First-principles data

compound, space group, case, method, remark, result
Tl4Nb4O13, Pmma, neutral O vacancy, r2SCAN+rVV10, -, change of the net moment by a vacancy 0.00 μB
ZnMoO4, P2/c, (111) surface, r2SCAN+rVV10, -, surface energy 0.8 J/m2
tetragonal CuAlTe2, "I-42d, No. 122", -, "HSE06 with spin-orbit coupling where it matters, at 300 K", -, density-of-states mass of the holes in HSE06 0.53 mₑ
hexagonal Pt9Ga3B4, "P-62c, No. 190", -, DFT-r2SCAN, -, density 15.45 g/cm³; energy above competing phases -10 meV/atom; cohesive energy 5.71 eV/atom; states at Fermi level 0.28 per eV per atom
orthorhombic Mg2Ag5Sn, "Pbam, No. 55", interstitial F atom, DFT-r2SCAN, -, binding energy of one added F atom 3.23 eV; volume that one added F atom takes up 14.6 Å³; change of the cell's net moment with one F atom added 0.00 μB
monoclinic Ga2AlAsTe3, "Cm, No. 8", -, DFT-HSE06, -, computed least direct gap 0.84 eV; computed band gap with spin-orbit coupling 0.74 eV
orthorhombic YCuGa, "Pnma, No. 62", -, DFT-r2SCAN, -, density 6.54 g/cm³; energy above competing phases -28 meV/atom; cohesive energy 4.20 eV/atom; states at Fermi level 0.51 per eV per atom
orthorhombic NdThCo4, "Pmmm, No. 47", -, DFT-r2SCAN, -, volume 19 Å³/atom
SnBr4, P21/c, Se on Br's site, "the study of a defect (r2SCAN+rVV10, against HSE06's band edges)", -, "defect's formation energy in mid-gap, under the growth that favours it 1.25 eV"
half-Heusler ScRhTe, -, -, DFT-r2SCAN, -, shear modulus 52 GPa; Young's modulus 137 GPa
monoclinic ordered MgSnAs1.5P0.5, "C2, No. 5", -, a search for surface states (r2SCAN+rVV10), may differ on a face or cut of like energy, computed semilocal surface band gap 1.01 eV
tetragonal Al2GeTe, "I-42d, No. 122", -, DD-RSH-CAM with spin-orbit coupling, -, computed excess of the least direct gap over the band gap by DD-RSH-CAM 0.00 eV